Simulation summary

formula	system	functional	remark	result
bare Si(111)-(2×2) surface with adatoms	reaction Ge2H6(g) → GeH3* + GeH3* (dissociative adsorption; GeH3 goes to the Si rest atom and GeH3 to the Si adatom) at an adatom and the nearest rest atom (bare Si and bare Si), 1.54 nm² cell	HSE06-D3(BJ)//r²SCAN+rVV10	not checked against measurements	E_ads before reaction (negative = bound) -0.58 eV; overall reaction energy, from the separated reactants to the product -2.47 eV
low-cristobalite SiO₂(101) with 4.9 single silanol groups per square nanometre	reaction O-SiH(NMe2)2* + O3 → O-SiH(NMe2)(NMeCH2-OOOH)* (oxidant's insertion; following O-H* + SiH(NMe2)3 → O-SiH(NMe2)2* + HNMe2; the grafted Si is bonded to one O of the surface), 1.63 nm² cell	r²SCAN+rVV10	not checked against measurements; an electron probably moves on adsorption; the surface has already gained unpaired spins	E_ads before reaction (negative = bound) -0.55 eV
fluorinated monoclinic HfO2(-111), with 18.3 F per nm²	ligand transfer F* + Zn(CH3)2 → CH3* + ZnF(CH3), which hands CH3 to a top Hf atom (originally bonded to 5 F and 3 O), 1.31 nm² cell	ωB97M-V//r²SCAN+rVV10	not checked against measurements; the starting site has a lower form; the surface is metastable, as it has a lower form	E_ads before reaction (negative = bound) -0.46 eV; energy of the separated products relative to the separated reactants 1.18 eV; energy of the adsorbed products relative to the separated reactants, before desorption -0.33 eV; energy to desorb the gaseous product 1.52 eV
beta-Si₃N₄ (0001) surface, 6.0 NH₂/nm² + 6.0 NH/nm²	reaction N-GaMe2* + NH3 → N-GaMe(NH2)* + CH4 (co-reactant's ligand exchange; following N-H* + GaMe3 → N-GaMe2* + CH4; the grafted Ga is bonded to one N and one NH2 of the surface), 1.50 nm² cell	ωB97M-V//r²SCAN+rVV10 with a CCSD(T) cluster correction	not checked against measurements	E_ads before reaction (negative = bound) -0.43 eV; reaction energy with both reactants and products at infinite separation -0.58 eV; E(adsorbed products) − E(separated reactants), before desorption -0.75 eV; desorption energy of the volatile product 0.17 eV
Ge(110):H (1 H per top Ge)	etch step (*Ge)(*GeH)2GeH + HBr(g) → (*Ge)(*GeH)GeHBr + *GeH2 (HBr breaking the Ge-Ge chain bond), 1.36 nm² cell	r²SCAN+rVV10	not checked against measurements	adsorption energy E_ads before reaction (negative = exothermic) -0.16 eV; energy of the product state with respect to the non-interacting reactants 0.26 eV
AlN(0001), with three F for every four top Al atoms	etch step *AlF + HF(g) → *AlF-F + H (on 1 N) (HF splitting its H-F bond), at a site with one N that starts bonded to Al at 1.91, Al at 1.91, Al at 1.91 and Al at 1.91 Å, 1.00 nm² cell	r²SCAN+rVV10	not checked against measurements; the polar slab has an unscreened field	adsorption energy E_ads before reaction (negative = exothermic) -1.56 eV; energy of the product state with respect to the non-interacting reactants -1.14 eV
hydrogen-terminated Si(001)-2×1 surface	reaction SiH3CH3(g) + H* → SiH2CH3* + H2(g) (exchange with a surface group; the two bonds swap partners) at a surface Ge atom next to Si, 2.36 nm² cell	rev-vdW-DF2//r²SCAN+rVV10	not checked against measurements	adsorption energy E_ads of the reactant (negative = exothermic) -0.26 eV; E_rxn (non-interacting reactants to non-interacting products) -0.40 eV
hydroxyl-terminated α-Al₂O₃(0001), 15.3 bridging OH per nm²	reaction O-H* + Hf(OMe)4 → O-Hf(OMe)3* + MeOH (first ligand exchange), 1.37 nm² cell	r²SCAN+rVV10	not checked against measurements	E_ads before reaction (negative = bound) -2.06 eV; reaction energy with both reactants and products at infinite separation -1.54 eV; overall reaction energy at the best site found, separated reactants to separated products -1.65 eV; E(adsorbed products) − E(separated reactants), before desorption -2.33 eV; desorption energy of the volatile product 0.80 eV
otherwise H-covered 4H-SiC(0001) with bilayer steps	reaction C2H4(g) → C2H4* (addition to dangling bonds; one C atom bonds to each site) at two neighbouring atoms of a step's edge (bare C and bare C), 2.62 nm² cell	ωB97M-V//r²SCAN+rVV10	not checked against measurements	E_ads before reaction (negative = bound) -0.30 eV; overall reaction energy, from the separated reactants to the product -3.55 eV
hydrogen-covered Si(001)-(2×1) surface, apart from the reaction site, with one gallium atom in the nearest equivalent top-layer site that has no bond to the reaction site	reaction SiH2Cl2(g) → SiH2Cl* + Cl* (dissociative adsorption) at the two atoms of one dimer (bare Si and bare Si), no H on Ga, 2.36 nm² cell	HSE06-D3(BJ)//r²SCAN+rVV10	not checked against measurements	E_ads before reaction (negative = bound) -0.66 eV; overall reaction energy, from the separated reactants to the product -2.61 eV
(0001) surface of InN, hydrogen-terminated away from the reaction site	reaction NH3(g) + CH3* → NH2* + CH4(g) (exchange with a surface group; the molecule's H atom bonds to the surface group's C atom, and the rest of the molecule stays on the surface) at a surface In atom, H on three top atoms in four, a neighbouring In bears H, 1.30 nm² cell	rev-vdW-DF2//r²SCAN+rVV10	not checked against measurements	E_ads before reaction (negative = bound) -1.40 eV; reaction energy with both reactants and products at infinite separation -0.77 eV; E(adsorbed products) − E(separated reactants), before desorption -1.02 eV; desorption energy of the volatile product 0.25 eV
surface-fluorinated monoclinic ZrO₂(1̄11) (F coverage: 18.0 atoms/nm²)	ligand transfer F* + HI → I* + HF, which hands I to a top Zr atom (originally bonded to 5 F and 3 O), 1.33 nm² cell	HSE06-D3(BJ)//r²SCAN+rVV10	not checked against measurements; the starting site has a lower form; the surface is metastable, as it has a lower form	E_ads before reaction (negative = bound) -0.48 eV; energy of the separated products relative to the separated reactants 0.33 eV; energy of the adsorbed products relative to the separated reactants, before desorption 0.03 eV; energy to desorb the gaseous product 0.30 eV
bare wurtzite ZnO(10-10)	etch step CH2F2(g) → CH2F (on 1 O and 1 Zn) + F (on 1 Zn) (CH2F2 breaking its C-F bond), 1.34 nm² cell	HSE06-D3(BJ)//r²SCAN+rVV10	not checked against measurements	adsorption energy E_ads before reaction (negative = exothermic) -0.56 eV; energy of the product state with respect to the non-interacting reactants -1.48 eV